Computed values

- tetragonal BaMn2O5Sr in P4/mmm, no. 123, point defect Ni_{Mn}, 1 in 8: r2SCAN meta-GGA (remark: not the ground state) lattice constant a 3.896 Å, lattice constant c 7.765 Å, mean distance from the doped site to its 5 nearest neighbours 2.023 Å, change in volume per atom -1.151 %
- HgGaTeI in P3m1: PET-OMat-S+D3(BJ) (machine-learned potential) bulk modulus 21 GPa
- cubic AsRhTi in F-43m, no. 216: SevenNet-0 (machine-learned potential) shear modulus (Hill average) 26.23 GPa, Young's modulus (Hill average) 74.27 GPa, elastic constant C11 184.0 GPa, elastic constant C12 128.5 GPa, elastic constant C44 25.26 GPa, Poisson's ratio (Hill average) 0.416
- Zn2AlTe4 in P-42m, Mn substituting for Zn, 1 in 8: DFT-LDA density of states within about 0.4 eV of the Fermi level 0.457 states/eV per atom, spin polarisation near the Fermi level 19.40 %, net spin moment of the cell 2.559 μB, largest spin moment on one atom 3.874 μB
- cubic Pd3V in Pm-3m, no. 221, point defect K_{V}, 1 in 8: GGA-PBEsol substitution energy 1.84 eV
- orthorhombic AuNi4Pd7Zn4 in Immm, no. 71, close pair: r2SCAN meta-GGA density of states within about 0.4 eV of the Fermi level 0.606 states/eV per atom, spin polarisation near the Fermi level -58.39 %, net spin moment of the cell 7.895 μB, largest spin moment on one atom 0.922 μB
- triclinic AlGa6In5O18 in P1, no. 1: r2SCAN meta-GGA mean distance from Al to its 5 nearest neighbours 1.872 Å
- orthorhombic F8LaSr2 in Immm, no. 71, (001) surface, 18.2 Å film: r²SCAN+SOC density of states within about 0.2 eV of the Fermi level 0.662 states/eV per atom
- triclinic O8PbSiSn5 in P1, no. 1, close pair: r2SCAN meta-GGA (remark: doubtful: the cells may differ in a second way, such as a distortion that only some of them made, so their differences needn't come from the stated change) interaction energy of the pair (negative for attraction) -0.340 eV
- RuBi2 in Pnnm: GGA-PBEsol elastic Debye temperature 255.2 K
- orthorhombic Co5Ni2Rh in Pmmn, no. 59, (100) surface, 10.1 Å film: r2SCAN meta-GGA (remark: doubtful: it includes the strain energy of another functional's geometry) surface energy 2.20 J/m2
- monoclinic Co3FeScZr3 in C2/c, no. 15: MACE-MPA-0 (machine-learned potential) volume 16.0 Å³/atom
- Na3WO4Cl in P4/nmm, P substituting for O, 1 in 16: WC net spin moment of the cell 1 μB, largest spin moment on one atom 0.742 μB
- tetragonal La2N2Pt in I4/mmm, no. 139, (001) surface, 12.6 Å film: r2SCAN meta-GGA mean distance to the nearest neighbour 2.268 Å, distance between the film's outermost nuclei 10.62 Å, shortest distance between two atoms 2.104 Å
- Fe2Pd6Ag in C2/m, (100) surface, 8.1 Å film: HSE06 hybrid DFT magnetic moment 0.91 μB/atom
- trigonal Fe2Ni7 in P-31m, no. 162, (0001) surface, 18.1 Å film: BEEF-vdW magnetic moment 1.10 μB/atom
- ScCo2In in P4/mmm, neutral Co vacancy, 32-atom cell: HSE06 hybrid DFT density of states within about 0.4 eV of the Fermi level 0.290 states/eV per atom
- monoclinic CGe4Si11 in Cm, no. 8: GFN1-xTB (tight binding) density of states within about 0.4 eV of the Fermi level 0.109 states/eV per atom
- MgCdSTe in R3m, Ag substituting for Cd (next to 1 S and 3 Te), 1 in 8: r2SCAN meta-GGA lattice constant a 4.298 Å, lattice constant c 43.05 Å, mean distance from the doped site to its 4 nearest neighbours 2.679 Å, change in volume per atom -1.008 %
- tetragonal ordered Ca2Cu4Si0.5Ge0.5As3 in I-42m, no. 121: BEEF-vdW formation energy -0.45 eV/atom
- monoclinic Pb3S3Se2Sn2 in Cm, no. 8, neutral point defect Va_{Se} (next to 6 Pb), 30-atom cell, from the pure elements: WC (remark: doubtful: it includes the strain energy of another functional's geometry) formation energy 2.28 eV
- W2MoVO8 in Cmmm, (010) surface, 3.4 Å film: GGA-PBEsol surface energy 1.26 J/m2
- hexagonal STi in P-6m2, no. 187, point defect C_{S}, 1 in 27: r2SCAN meta-GGA lattice constant a 3.256 Å, lattice constant c 3.201 Å, mean distance from the doped site to its 6 nearest neighbours 2.298 Å, change in volume per atom -0.902 %
- trigonal AlCoRhRu in P3m1, no. 156, (11-20) surface, 8.2 Å film: GGA-PBEsol density of states within about 0.2 eV of the Fermi level 1.217 states/eV per atom, spin polarisation near the Fermi level -20.56 %, largest spin moment on one atom 1.848 μB